Calculated properties

Formula	Case	Method	Remark	Result
molybdenum thermal ALD on Mo(111), precursor Mo(C₆H₆)₂, second reactant O₃, third reactant H₂	doses: 10 Pa for 2 s then 100 Pa for 10 s then 100 Pa for 10 s, with 5 s purges	a mean-field microkinetic model on r²SCAN+rVV10//rev-vdW-DF2 (worse than guessing on published processes)	this model missed its lab check; the model has no sink for the precursor's carbon, so any that stays limits growth; saturation is unsure, as dense layers rebuild the surface; no growth of Mo, with solid MoO2 favoured; that may be false, as this functional puts deposition too far uphill; the lack of growth may be false, as a ligand can't leave in the model	net number of Mo atoms deposited per unit area per cycle at 100 °C 0.00 atoms/nm²; net number of Mo atoms deposited per unit area per cycle at 200 °C 0.00 atoms/nm²
thermal ALD of MoSi2 on Si-terminated hexagonal MoSi2(10-11) from MoH2Cp2, then SiH3Cl	doses: 10 Pa for 2 s then 100 Pa for 10 s, with 5 s purges	a mean-field microkinetic model on r²SCAN+rVV10//rev-vdW-DF2 (worse than guessing on published processes)	this model missed its lab check; growth from the precursor alone may be false; the model has no sink for the precursor's carbon, so any that stays limits growth; some by-products' volatility is assumed; no growth of MoSi2, with solid SiC favoured; that may be false, as this functional puts deposition too far uphill; not yet steady	net number of Mo atoms deposited per unit area per cycle at 400 °C 0.016 atoms/nm²; net number of Si atoms deposited per unit area per cycle at 400 °C 0.031 atoms/nm²
thermal ALD of Mo5Si3 on Si-terminated Mo5Si3(110) from MoOCl4, then SiHCl3, then H2	doses: 10 Pa for 2 s then 100 Pa for 10 s then 100 Pa for 10 s, with 5 s purges	a mean-field microkinetic model on r²SCAN+rVV10//rev-vdW-DF2 (worse than guessing on published processes)	this model missed its lab check; some by-products' volatility is assumed; saturation is unsure, as dense layers rebuild the surface; no growth of Mo5Si3, with solid SiO2 favoured; that may be false, as this functional puts deposition too far uphill	net number of Mo atoms deposited per unit area per cycle at 400 °C 0.00 atoms/nm²; net number of Si atoms deposited per unit area per cycle at 400 °C 0.00 atoms/nm²